DFT results

ring-opening step cyclo[CCCHCHCH]* → CCHCHCHC* on the Al-terminated Al3Ti(110) surface
functional: harmonic transition-state theory on RPBE//rev-vdW-DF2
200 °C forward rate constant, log10(k/s⁻¹): 6.8
300 °C forward rate constant, log10(k/s⁻¹): 8.0
400 °C forward rate constant, log10(k/s⁻¹): 8.9
common logarithm of the rate constant of the back reaction in s⁻¹ at 300 °C: 13.1

WCl5 on am-SiO2 with a surface Si-CH3 concentration of 4.1×10¹⁴ cm⁻², molecular adsorbate, areal density 0.69 nm⁻²
functional: ωB97M-V//r2SCAN+rVV10
remark: not checked against measurements; one small patch, and a learned potential made the glass
adsorption energy E_ads (negative = exothermic): -0.68 eV

second intermediate in the aqueous cleavage of the B-O bond of B(OH)2-OSi(OH)3 (a cluster model of borosilicate glass) by HF2⁻, 3 further explicit waters, etchant at 1 mol/L, associative path; at this point: adduct
functional: ωB97M-V/SMD//B3LYP-D4
B-O Wiberg bond order (bond to the leaving group): 0.77
IAO charge on the central B atom: 0.94 e
intrinsic atomic orbital (IAO) charge of the departing oxygen: -0.92 e
Wiberg bond index of the newly formed B–F bond: 0.68

amorphous InGaZnO4 (cooled at 270 K/ps), In atom (bonded to 6 O; 3.79 Å from the defect) at an O vacancy (charge +2; the missing O was bonded to 1 In and 3 Zn; nearest metals Zn at 1.9 Å, Zn at 2.1 Å, In at 2.6 Å, Zn at 2.9 Å and Ga at 3.3 Å)
functional: r²SCAN
remark: such values missed their lab check, which had only other elements; a learned potential made the glass; includes a lasting rearrangement of the glass; the sign means little, as η is near 1
indium-115 quadrupolar coupling C_Q: 203 MHz
quadrupolar asymmetry parameter ηQ: 0.98

gas-phase dissociative ionization e⁻ + AgCl(CNMe) → Ag(CNMe) + Cl⁺ + 2 e⁻, CNMe: methyl isocyanide
functional: B2GP-PLYP-D3(BJ)//ωB97X-D3(BJ)
remark: not checked against measurements
thermochemical onset at 0 K: 17.42 eV

reaction Rh(C2H4)2(acac)* + O* → Rh(CH3C(O)CHC(CH2)O)(C2H4)2* + OH* on Rh(211), acac: acetylacetonate
functional: r2SCAN+rVV10//rev-vdW-DF2
remark: this method puts whole depositions too far uphill; the slab's lower magnetic state isn't used
reaction energy relative to isolated adsorbed species, without coadsorbate interactions: -1.66 eV

gaseous IrCl(PF3), name: chloro(trifluorophosphine)iridium
functional: binary-encounter-Bethe (BEB) theory on Hartree-Fock orbitals with an ωB97M-V threshold
remark: not checked against measurements; its ionization threshold is unsure; Hartree-Fock's electronic state may differ from DFT's
maximum total EI cross section: 13.3 Å²
electron impact energy at maximum σ_ion: 88 eV

tBuOH adsorbed on hydroxylated anatase TiO2(001), with 4.7 terminal OH per nm², molecular adsorbate, areal density 0.78 nm⁻²
functional: RPBE-D3//r2SCAN+rVV10
remark: not checked against measurements; the real surface's reconstruction is left out
adsorption energy E_ads (negative = exothermic): -0.83 eV

NH3-mediated Si–N bond cleavage in the Si(NHSiH3)2(OH)-NHSiH3 cluster model of SiN_x in water, 1 M etchant, 3 more waters treated explicitly, associative channel
functional: r2SCAN-D4/SMD//B3LYP-D4
remark: this method missed its lab check; the change with temperature is unreliable; ωB97M-V's Si-N barriers are far below those from measured etch rates
decadic logarithm of the Eyring–Polanyi rate per bond in s⁻¹ at 80 °C with etchant at 1 mol dm⁻³: -1.7

Nb2O5 with an amorphous structure, one Ne atom, at the saddle point of the hop through one cell's limiting aperture, a ring window of 6 Nb and 6 O atoms, centered 2.04 Å from the closest atom of the undeformed glass, nearest contact Ne–O 2.56 Å
functional: r2SCAN+rVV10
remark: a learned potential made the glass; bonds of the glass change
net Bader charge of the neon atom: -0.03 e
Δr_max of the host atoms: 0.64 Å
ΔE_strain of the amorphous host: 0.14 eV

CH4 adsorbate on the clean (111) surface of aluminum, molecular adsorbate, areal density 0.91 nm⁻²
functional: r2SCAN+rVV10
change in surface work function due to the adsorbate: -0.05 eV

F_Cu in Cu(100) (site depth 3.6 Å)
functional: rev-vdW-DF2
h_F above the clean-surface top atomic plane: -3.91 Å
F offset from the lattice site: 0.35 Å
nearest F–Cu separation: 2.34 Å
net Bader charge of F: -0.73 e
maximum atomic displacement d_max in the host: 0.04 Å

β-phase Ga2O3(-201) with an amorphous Al2O3 overlayer, Ga atom (bonded to 3 O at 1.78 to 1.81 Å and 1 F at 1.95 Å; bonded to the added F; 0.5 Å into the β-Ga2O3 from the interface) at an O vacancy with added F (charge +1; 1.1 Å into the β-Ga2O3 from the interface) in a stack
functional: HSE06 ΔSCF
remark: atoms' shifts narrowly missed their lab check; one small model of the interface; the glass has partly ordered
core-level Ga 2p binding-energy shift (relative to the mean line inside the β-Ga2O3 without the defect): 0.92 eV

wurtzite Al0.67Sc0.33N with Hf on 4.17% of the cation sites and C on 4.17% of the anion sites, stress-free, Al30Sc16Hf2C2N46 SQS supercell, one configuration
functional: HSE
remark: the same calculation in r2SCAN+rVV10 missed its lab check
kt2 (electromechanical coupling): 25.0 %

amorphous HfO2 with 6.7 F per nm², C atom (bonded to H and 2 C; one of 5 alike) of intact adsorbed aniline, coverage 0.84 per nm²
functional: r2SCAN+rVV10
remark: one small patch, and a learned potential made the glass; the surface is metastable, as it has a lower form
C-H bond distance: 1.08 Å
bond distance R(C–C): 1.39 Å
z − z(top heavy atom of the adsorbate-free surface): -0.4 Å

CoAl(110), Al/Co-terminated: cyclo[CH2CH2CH2CH2CH2]* → cyclo[CH2CH2CH2CH2CH]* + H*
functional: optB88-vdW//rev-vdW-DF2
remark: not checked against measurements
reaction energy relative to isolated adsorbed species, without coadsorbate interactions: 0.14 eV